r2SCAN predicts that As on the Te site (site 1 of 4) in triclinic Cd3 S1 Te2 in P1, #1 (1 out of 8) has a substitution energy of 1.5 eV.

r2SCAN predicts that Sn on the Al site in trigonal zirconium niobium aluminum carbide (ZrNbAlC) in P-3m1, #164 (1 out of 8) has a substitution energy of -0.4 eV.

r2SCAN predicts that Sr substituting for Rb in RbCu2I3 in Pnma (1 in 8) has a substitution energy of 1.3 eV.

r²SCAN+rVV10 gives As on the Ge site (next to 5 Ge, 2 Mo and 3 Ti) in orthorhombic titanium molybdenum germanide (TiMo2Ge6) in C222, #21 (1 out of 24) a substitution energy of 0.2 eV.

optB88-vdW predicts that Ir on the Pd site (site 1 of 3) in orthorhombic Ge2 Ni2 Pd4 Si1 in Amm2, #38 (1 out of 16) (remark: doubtful: it includes the strain energy of another functional's geometry) has a substitution energy of 0.7 eV.

r²SCAN+rVV10+SOC predicts that As substituting for Te (site 2 of 2) in Mo2SSe2Te in Cm (1 in 4) (remark: doubtful: it includes the strain energy of another functional's geometry) has a substitution energy of 0.7 eV.

SG4 gives Pd substituting for Si (next to 4 Hf and 4 Si) in HfSi2 in C2/c (1 in 20) a substitution energy of -0.3 eV.

PBEsol predicts that Bi substituting for Sb in NiAs-type CoSb in P63/mmc (1 in 16) has a substitution energy of 0.8 eV.

LDA predicts that Pb on the Sn site in trigonal S4 Se2 Sn2 Ta1 in P-3m1, #164 (1 out of 8) (remark: doubtful: it includes the strain energy of another functional's geometry) has a substitution energy of 1.3 eV.

vdW-DF predicts that Se on the Te site (next to 6 Te) in tetragonal lead telluride (PbTe3) in P4/nmm, #129 (1 out of 24) (remark: doubtful: it includes the strain energy of another functional's geometry) has a substitution energy of 0.2 eV.

MACE-MPA-0 (machine-learned potential) gives Ga on the Mo site in trigonal C4 Mo1 Si2 Ta1 in P3m1, #156 (1 out of 4) a substitution energy of 0.8 eV.

HSE06 predicts that Ir on the Fe site (8-fold site) in eta-Fe5Si3 (1 out of 20) (remark: doubtful: it includes the strain energy of another functional's geometry) has a substitution energy of -0.9 eV.

PET-OMat-S (machine-learned potential) predicts that Zn on the Ni site (next to 3 Ni, 6 Ru and 5 Si) in trigonal ruthenium nickel silicide (RuNiSi) in P3m1, #156 (1 out of 12) has a substitution energy of 1.1 eV.

r2SCAN predicts that Cu on the Ir site in hexagonal iridium antimonide (IrSb) in P63/mmc, #194 (1 out of 24) has a substitution energy of 0.2 eV.

PBEsol gives Mn substituting for Ti in gamma-TiCu in P4/nmm (1 in 16) a substitution energy of 0.9 eV.

OFR2 predicts that Pd on the Al site in Zr3AlC2 MAX phase (1 out of 6) (remark: doubtful: it includes the strain energy of another functional's geometry) has a substitution energy of 0.1 eV.

HSE06+D3(BJ) predicts that Ga on the Sn site (next to 6 Se) in trigonal S1 Se5 Sn2 Ta1 in P3m1, #156 (1 out of 8) (remark: doubtful: it includes the strain energy of another functional's geometry) has a substitution energy of 0.1 eV.

HSE06 predicts that Al on the Ga site in cubic francium rubidium gallium fluoride (Fr2RbGaF6) in Fm-3m, #225 (1 out of 4) has a substitution energy of -3.6 eV.

PET-OMat-S+D3(BJ) (machine-learned potential) gives P on the Se site (site 5 of 5) in triclinic Hg6 S1 Se5 in P1, #1 (1 out of 10) a substitution energy of 1.1 eV.

r2SCAN gives S substituting for O (site 2 of 2) in Mg5VO6 in C2/m (1 in 18) (remark: doubtful: two programs disagree under PBEsol) a substitution energy of 4.9 eV.

PET-MAD-S 1.6 (machine-learned potential) predicts that Se on the As site (site 1 of 2) in orthorhombic ordered GaAs0.75Sb0.25 in Pmm2, #25 (1 out of 12) has a substitution energy of 0.0 eV.

PET-OMat-S (machine-learned potential) predicts that Zr substituting for Ti in TiMo3Si2C6 in P3m1 (1 in 4) has a substitution energy of 0.5 eV.

r2SCAN gives Cs substituting for K in KAcCl4 in P4/mmm (1 in 4) a substitution energy of 0.2 eV.

optB88-vdW gives P substituting for Ge in La6SiGe2Se3 in P-1 (1 in 6) (remark: doubtful: it includes the strain energy of another functional's geometry) a substitution energy of -1.9 eV.